Computed values

Within r2SCAN, SrZn2P (I-4m2) (on the lattice of SrAu2P) is found to have an electronic DOS in a window of about ±0.2 eV centered on the Fermi energy of 0.349 states/eV per atom, a Fermi velocity averaged over the Fermi surface of 5.778 10⁵ m/s, an orientationally averaged unscreened plasma frequency of 3.829 eV, an ω_p (basal plane) of 4.141 eV, an ω_p ∥ c of 3.113 eV and a ρ_0λ averaged over transport directions of 21.08 10⁻¹⁶ Ω m².
N1 S3 Sc4 (Cmmm, #65) was studied in LDA (VWN), where its electronic DOS in a window of about ±0.2 eV centered on the Fermi energy equals 0.380 states/eV per atom.
Co2 Cu1 Nb1 (Fm-3m, #225) (+1.5% biaxial strain in the (001) plane) was studied in SCAN, where its electronic DOS in a window of about ±0.2 eV centered on the Fermi energy equals 0.334 states/eV per atom, its Fermi velocity averaged over the Fermi surface equals 3.319 10⁵ m/s, its strain energy per atom equals 2.839 meV per atom and its average in-plane stress (tensile positive) equals 2.942 GPa.
Ti2ZrVGe2 (P-4m2) (-1.5% biaxial strain in the (001) plane) was studied in SG4, where its electronic DOS in a window of about ±0.2 eV centered on the Fermi energy equals 0.822 states/eV per atom, its strain energy per atom equals 6.442 meV per atom and its average in-plane stress (tensile positive) equals -4.237 GPa.
Within PBEsol, N1 Zr2 (P4_2/mnm, #136) (on the lattice of Ti2N) is found to have an electronic DOS in a window of about ±0.2 eV centered on the Fermi energy of 0.508 states/eV per atom.
Mo3Al2Cu3 (P-4m2) was studied in r²SCAN+SOC, where its electronic DOS in a window of about ±0.2 eV centered on the Fermi energy equals 0.549 states/eV per atom.
Within PBEsol, Co3 Si2 (R-3m, #166) is found to have an electronic DOS in a window of about ±0.2 eV centered on the Fermi energy of 0.974 states/eV per atom, a spin polarization around the Fermi energy of -32.70 % and a largest local magnetic moment (spin contribution) of 0.243 Bohr magnetons.
B2 C1 Ni1 Rh1 Y1 (I-4m2, #119) was studied in LDA, where its electronic DOS in a window of about ±0.2 eV centered on the Fermi energy equals 0.210 states/eV per atom.